| compound | symmetry | case | method | remark | substitutional energy [eV] |
|---|---|---|---|---|---|
| Ba2In5Ga3 | C222 | Cd substituting for In (site 2 of 4), 1 in 15 | HSE06 | - | 0.01 |
| Ni2Sn | #194 | substitutional Al on the Ni site (11-fold site), 1 of 24 replaced | r2SCAN+rVV10 | doubtful: it includes the strain energy of another functional's geometry | 0.96 |
| CdZnS2 | #25 | substitutional P on the S site (next to 4 Cd), 1 of 12 replaced | PBEsol | doubtful | 2.28 |
| pyrochlore calcium pyroniobate | - | substitutional Rh on the Nb site, 1 of 8 replaced | SevenNet-l3i5 (machine-learned potential) | - | 7.54 |
| CeCo4B4-type YRh4B4 | - | substitutional Ga on the B site, 1 of 16 replaced | HSE06 | - | 0.09 |
| Cs3RbCd2Pb2 | #6 | substitutional In on the Pb site (site 2 of 2), 1 of 8 replaced | HSE06 | - | 0.70 |
| PtPd3Bi8 | #148 | substitutional Ge on the Bi site (next to 1 Bi and 3 Pd), 1 of 16 replaced | PBEsol | - | 0.32 |
| HfCo3Al2 | #164 | substitutional Ga on the Co site (next to 4 Al and 4 Hf), 1 of 18 replaced | PBEsol | - | 1.05 |
| Ta2NbMoSe8 | #187 | substitutional In on the Nb site, 1 of 4 replaced | HSE06+D3(BJ) | doubtful: it includes the strain energy of another functional's geometry | 3.24 |
| Pb2SnSe2Te | #164 | substitutional I on the Te site, 1 of 4 replaced | LDA | doubtful: it includes the strain energy of another functional's geometry | -0.32 |
| Sb2Se2Te | #166 | substitutional Nb on the Sb site, 1 of 14 replaced | HSE06 | doubtful: it includes the strain energy of another functional's geometry | -0.91 |
| La2Pd4GaAl3 | #21 | substitutional Hf on the La site, 1 of 6 replaced | MS1 | doubtful: it includes the strain energy of another functional's geometry | 1.72 |
| SrNi2Ga9 | P6/mmm | In substituting for Ga (2-fold site), 1 in 18 | PET-OMAD-S (machine-learned potential) | doubtful: the cell's symmetry or starting geometry may have kept it from a lower structure | 0.66 |
| Hg2ZnSTe2 | #8 | substitutional Se on the Te site (site 2 of 4), 1 of 12 replaced | r2SCAN+rVV10 | - | -0.42 |
| A15 V3Pd | - | substitutional Cd on the Pd site, 1 of 8 replaced | r2SCAN | - | 1.75 |
| Ca2Cu4PtGe3 | #21 | substitutional Si on the Ge site (4-fold site), 1 of 9 replaced | BEEF-vdW | - | 0.03 |
| zinc gallium selenide (ZnGa2Se4) | #111 | substitutional Bi on the Se site, 1 of 16 replaced | r2SCAN+rVV10 | - | 2.32 |
| GeBi2Te4 | #166 | substitutional Hf on the Bi site, 1 of 8 replaced | PET-OMAD-S (machine-learned potential) | doubtful: it includes the strain energy of another functional's geometry | -1.17 |
| TaIr | #51 | substitutional Au on the Ir site (site 1 of 2), 1 of 12 replaced | PBEsol | - | 1.06 |
| In2Ga3PAs4 | #8 | substitutional Al on the In site (next to 3 As and 1 P), 1 of 6 replaced | PET-OMat-S (machine-learned potential) | - | -0.60 |
| SnSiGe2 | P-4m2 | B substituting for Si (site 2 of 2), 1 in 6 | PET-OMAD-S (machine-learned potential) | - | 0.98 |
| Ta5C2N3 | #8 | substitutional Nb on the Ta site (site 5 of 5), 1 of 15 replaced | PBEsol | - | 0.04 |
| ScAgCuAl | #216 | substitutional Pb on the Al site, 1 of 8 replaced | PBEsol | - | 0.69 |
| Mg3Cd3S2Se4 | #156 | substitutional As on the S site (next to 4 Mg), 1 of 8 replaced | HSE06 | doubtful: it includes the strain energy of another functional's geometry | 3.22 |